Simulation summary

Task: estimate the r2SCAN+rVV10 result for the etch reaction MgCl2(s) + 2 CO(g) → MgCl2(CO)2(g) of MgCl<sub>2</sub>(s) (space group R-3m).
Answer: overall reaction energy per removed atom 1.77 eV

Task: estimate the r2SCAN+rVV10 result for the reaction O-H* + Ru(EtCp)2 → O-Ru(EtCp)* + EtCpH (Ru(EtCp)2 = bis(ethylcyclopentadienyl)ruthenium) at a full inhibitor layer of (dimethylamino)trimethylsilane (bound by SiMe3(NMe2) + H* → SiC3H9* + C2H7N; 2.5 per nm²) on amorphous HfO<sub>2</sub> with 6.7 OH/nm² (1.19 nm² supercell) (remark: not checked against measurements; an unconfirmed saddle; one patch of a glass that a learned potential made).
Answer: transition-state energy relative to the separated reactants 2.22 eV, activation barrier from the adsorbed state 3.11 eV and ΔE<sub>TS</sub>, inhibited minus uninhibited surface, each at its best site 1.55 eV

Task: estimate the r2SCAN+rVV10 result for amorphous InGaZnO<sub>4</sub> with 0.9 HCl nm⁻² adsorbed on the clean surface (1.16 nm² surface cell) (remark: one patch of a glass that a learned potential made).
Answer: valence band maximum of the slab relative to vacuum -6.99 eV and vacuum-aligned CBM energy of the slab -5.22 eV

Q: What does rev-vdW-DF2 give for oxygen interstitial in the subsurface region of tetragonal MoSi<sub>2</sub>(112) (Si-terminated) (O coverage 4.8 atoms/nm² (4 per cell), most weakly bound atom at its most stable site 2.15–4.3 Å below the surface, the rest staying adsorbed) (remark: this method missed its lab check on pure metals; a host atom moved far off its site)?
A: The ΔE relative to on-surface O is 3.42 eV.

Task: estimate the hybrid DFT (HSE06) result for Ru<sub>Nb</sub> in rhombohedral LiNbO<sub>3</sub> (space group R3c) (Δμ<sub>i</sub> = 0 for all elements, relative to the elemental phases) (remark: a hybrid suits this metal reservoir poorly; not checked against measurements).
Answer: defect formation energy at the valence band maximum (q = -1) 9.96 eV, defect formation energy at the valence band maximum (q = -2) 13.37 eV and defect formation energy at the valence band maximum (q = -3) 17.43 eV

Task: estimate the r2SCAN+rVV10 result for single Li atom on freestanding 1T-TiS<sub>2</sub> monolayer with one S vacancy in the top S layer (adatom arriving from the upper side, at its relaxed position) (remark: this method missed its lab check).
Answer: z (mid-plane of the sheet = 0) 2.79 Å

Q: What does ωB97X-D3(BJ) give for gaseous MnCl(CO)5⁺ (doublet, cation of: pentacarbonylchloromanganese) (remark: a ground state's spin is unsure)?
A: The Hirshfeld charge q(Mn) is 0.09 e, the Hirshfeld charge q(Cl) is -0.10 e, the lowest CO ligand charge (Hirshfeld) is 0.20 e, the highest Hirshfeld charge on any carbonyl ligand is 0.22 e, the net Hirshfeld spin population at the Mn site is 0.88 and the net Hirshfeld spin population at the Cl site is 0.13.

Q: What does r2SCAN+rVV10 give for the surface obtained from bare rutile TiO<sub>2</sub>(110) by removing 7.8 O per nm² and incorporating 2 Cl for every O lost (1.15 nm² surface cell) (remark: a rebuilt layer, which a real surface needn't reach; sensitive to the slab's thickness)?
A: The ΔV<sub>vac</sub> relative to the unmodified surface, referenced to the bulk-like potential in the slab interior is 1.34 eV.